Formula & Space group & Theory & Result \\
\hline
NiCrF6 & R-3 & r2SCAN+U & computed smallest direct gap 1.12 eV \\
orthorhombic Co2Cr3O12 & C222 & r2SCAN+U & computed VBM–CBM gap 0.76 eV \\
cubic Al4CaLa & F-43m & DFT-r2SCAN & incompressibility 65 GPa \\
orthorhombic CN2OZr & Imm2 & DFT-HSE06 & computed VBM–CBM gap 3.60 eV \\
orthorhombic FO2Pa & Cmcm & DFT-HSE06 & computed smallest direct gap 4.79 eV \\
orthorhombic Ba2FeMn3Sb4 & Cmme & DFT-r2SCAN & D_calc 5.90 g/cc; E_hull (compound itself excluded from the hull) 59 meV/atom; energy of cohesion 3.50 eV atom⁻¹ \\
tetragonal Be2GdIr2 & I4/mmm & DFT-r2SCAN & D_calc 12.30 g/cc; E_hull (compound itself excluded from the hull) 118 meV/atom; energy of cohesion 5.76 eV atom⁻¹; electronic density of states at the Fermi level N(EF) 0.33 per eV per atom \\
Cs2HgZnF6 & P4/mmm & r2SCAN+rVV10 & magnetic moment 0.00 μ_B/atom \\